Computed values

## OH-terminated amorphous HfO₂ (6.7 OH nm⁻²), reaction O-H* + Si2H6 → O-SiH2(SiH3)* + H2, A = 1.19 nm², P = 10 Pa
transition-state theory on ωB97M-V//r2SCAN+rVV10 results
remark: r2SCAN+rVV10 missed its lab check on sticking probabilities; one patch of a glass that a learned potential made
log10 of the net turnover frequency in s⁻¹ at 150 °C, neglecting competing reactions: -4.2
log10 of the net turnover frequency in s⁻¹ at 250 °C, neglecting competing reactions: -3.5
log10 of the net turnover frequency in s⁻¹ at 350 °C, neglecting competing reactions: -2.9
log10 of the net turnover frequency in s⁻¹ at 450 °C, neglecting competing reactions: -2.5

## amorphous SiO2 with 4.1 OH per nm², reaction O-H* + CoCp(CO)2 → O-Co(CO)2* + CpH (CoCp(CO)2 = dicarbonyl(cyclopentadienyl)cobalt) at a full inhibitor layer of acetic acid (bound by AcOH + OH* → C2H3O2* + H2O; 3.4 per nm²), less one molecule per cell,, 1.45 nm² cell, gas at 10 Pa
transition-state theory on HSE06-D3(BJ)//r2SCAN+rVV10 results
remark: not checked against measurements; one patch of a glass that a learned potential made; the slab has a lower form; with estimated vibrations
log10 of the net turnover frequency in s⁻¹ at 150 °C, neglecting competing reactions: -20.0
log10 of the net turnover frequency in s⁻¹ at 250 °C, neglecting competing reactions: -16.2
log10 of the net turnover frequency in s⁻¹ at 350 °C, neglecting competing reactions: -13.7

## O-covered TiN(111) (1 ML O in the sites the next N layer would occupy), 1/3 of the O carrying H, reaction O-H* + Ru(tmm)(CO)3 → O-Ru(CO)3(tmm·H)* (Ru(tmm)(CO)3 = tricarbonyl(trimethylenemethane)ruthenium) at a full inhibitor layer of 3-hexyne (bound by hexyne + H* → C6H11*; 3.1 per nm²), less one molecule per cell,, A = 1.62 nm², P = 10 Pa
transition-state theory on optB88-vdW//r2SCAN+rVV10 results
remark: not checked against measurements; from a constrained structure, not a true saddle; the final products' energy is unknown; with estimated vibrations
log10 of the net turnover frequency in s⁻¹ at 150 °C, neglecting competing reactions: -30.8
log10 of the net turnover frequency in s⁻¹ at 250 °C, neglecting competing reactions: -25.0
log10 of the net turnover frequency in s⁻¹ at 350 °C, neglecting competing reactions: -21.0